| crystal | case | theory | remark | result |
|---|---|---|---|---|
| N-on-O substitutional defect near the amorphous HfO2/amorphous InGaZn4O7 heterointerface | layer: amorphous InGaZn4O7, distance from interface 2: 4.0 Å, bonded atoms: 1 Ga + 2 Zn | HSE06 | one site in one model; the glass itself may hold the carrier; not converged with the cell's size; this method missed its lab check; includes rebonding | 1D configuration coordinate offset ΔQ, charge states +2/0 18.0 amu^½ Å |
| hexagonal GaN | defect pair of interstitial nitrogen and indium incorporated on the gallium sublattice, μ_tot(q = 0) = 1 μB, μ_tot(q = -1) = 0 μB | HISS | the pair isn't bound at some charges | mass-weighted lattice relaxation ΔQ between the 0 and -1 charge states 2.77 amu^½ Å; max. atomic displacement, 0/-1 0.24 Å |